Computed values

N12 run on ScInAl (P-6m2), (11-20) facet, 11.6 Å thin film finished: E_vac − EF = 3.92 eV
WC run on Y3Se2S2 (C2/m) finished: density of electronic states g(E) within roughly 0.2 eV on either side of the Fermi level = 0.254 states/eV per atom
HSE06 hybrid DFT run on BaRhPdSb2 (P4/nmm), (100) facet, 7.0 Å thin film finished: density of electronic states g(E) within roughly 0.2 eV on either side of the Fermi level = 0.645 states/eV per atom
GGA-PBEsol run on HfZrTi2As2 (I4mm) (remark: without LO-TO splitting) finished: top zone-centre optical mode = 359 cm-1
r2SCAN meta-GGA run on NbV2C2 (R-3m), neutral C vacancy (Vac_C), supercell of 35 atoms finished: density of electronic states g(E) within roughly 0.4 eV on either side of the Fermi level = 0.480 states/eV per atom
r²SCAN+rVV10 run on Nb4GeSe8 (C2/m), 2D form, 2 monolayers finished: calculated bandgap energy = 0.00 eV
HSE12 run on La2Ni3Si2 (C2/m), (001) facet, 11.9 Å thin film finished: density of electronic states g(E) within roughly 0.2 eV on either side of the Fermi level = 0.425 states/eV per atom
OFR2 run on SrMnAsO6 (P312), neutral O vacancy (VO), relative to the pure elements, supercell of 27 atoms (remark: doubtful: it includes the strain energy of another functional's geometry) finished: formation energy E_f = 0.50 eV
HSEsol run on CsAlSe2 (C2/c), (001) surface, 11.1 Å film (remark: doubtful: it includes the strain energy of another functional's geometry) finished: specific surface energy = 0.46 J m⁻²
PET-MAD-S 1.6 (machine-learned potential) run on WNi9Sn2 (P4/mmm), substitutional Zn on the Sn site (ZnSn), 1/8 substitution finished: energy of substitution = -0.14 eV
r²SCAN+SOC run on V5Ru6Zn (Cmmm) finished: atomic volume = 13.3 Å³/atom
HSE06 hybrid DFT run on Cs3K2AuAs2, (11-20) film, about 9 Å thick (on the ordered crystal's own axes) finished: calculated Eg (direct) = 0.616 eV
PBEsol+SOC run on Zr6FeCo5 (Cmmm), (010) facet, 6.7 Å thin film finished: magnetic moment = 0.08 Bohr magnetons per atom
DFT-LDA run on SrAu6Ge (R-3m) finished: density of electronic states g(E) within roughly 0.2 eV on either side of the Fermi level = 0.315 states/eV per atom
GGA-PBEsol run on rhombohedral Sb (R-3m) (remark: doubtful: the k-mesh, or the interpolation on it, may be too coarse) finished: density of electronic states g(E) within roughly 0.4 eV on either side of the Fermi level = 0.178 states/eV per atom
HSE06 hybrid DFT run on IrO2 (Pa-3) finished: density of electronic states g(E) within roughly 0.4 eV on either side of the Fermi level = 0.530 states/eV per atom
GGA-PBEsol run on Al3PAs2 (Imm2), (010) surface, 11.9 Å film finished: electron affinity = 4.45 eV
r²SCAN+rVV10 run on Sn2Pt2SSe7 (Cm) finished: cell parameter a = 12.96 Å, unit-cell edge length b = 7.520 Å, c = 5.787 Å, calculated density = 7.141 g cm⁻³, average nearest-neighbor distance = 2.517 Å, lattice parameter β (conventional cell) = 90.89 deg
PET-MAD-S 1.6 (machine-learned potential) run on Rb2CaCl2I2 (I4/mmm) finished: C44 = 4.33 GPa, isotropic Poisson ratio (VRH) = 0.271, longitudinal acoustic velocity (polycrystalline average) = 2.884 km/s, polycrystalline transverse sound velocity = 1.616 km/s, elastic Debye temperature θD = 158.7 K
GGA-PBEsol run on rock-salt KBr (Fm-3m), (001) surface, 16.4 Å film finished: optical absorption of the free-standing film at λ = 589 nm = 0.000 %, optical absorption of the free-standing film at λ = 193 nm = 14.39 %
PET-MAD-S 1.6 (machine-learned potential) run on Ru2RhPt (P4mm) finished: lowest zone-centre optic mode frequency (negative when imaginary) = 103.8 cm-1
DFT-LDA run on Ga2Al2As3Sb (Cmm2), neutral As vacancy (VAs) (site 1 of 2), relative to the pure elements, supercell of 32 atoms (remark: doubtful: it includes the strain energy of another functional's geometry) finished: formation energy E_f = 3.41 eV
MACE-MPA-0 (machine-learned potential) run on In5As3Sb2 (C2/m) finished: E_f = -0.02 eV/atom
HSE06 hybrid DFT run on FePd5 (Cmmm) finished: density of electronic states g(E) within roughly 0.2 eV on either side of the Fermi level = 0.428 states/eV per atom, spin polarization ratio near the Fermi energy = -60.08 %, max. atomic spin moment ms = 3.845 Bohr magnetons